orthorhombic Cs2H4AsP [Imm2, No. 44] / DFT-LDA / electron effective mass: 0.49 electron masses
Zn3BiI3 [Pm] / r2SCAN+D3(BJ)-ATM / electron effective mass: 0.12 electron masses
orthorhombic Pb3HgSeTe3 [Amm2, No. 38] / HLE16 (remark: doubtful) / electron effective mass: 0.33 electron masses
BaCa8AsP5 [P1] / DFT (PBEsol) (remark: doubtful) / electron effective mass: 0.72 electron masses